Simulation summary

r²SCAN+rVV10 gives Tl$_2$BeGeTe$_4$ (I$\bar{4}$2m, #121) a density of 7.04 g/cm³, an energy above competing phases of 19 meV/atom and a cohesive energy of 3.12 eV/atom.